First-principles data

formula  symmetry  functional  result
lanthanum rhodium iodide (La2Rh2I)  P63/mmc  r2SCAN+rVV10  calculated band gap Eg 0.00 eV
Ca1 Cl2 O4  P-1  r2SCAN+rVV10  total (electronic + ionic) dielectric constant 8.4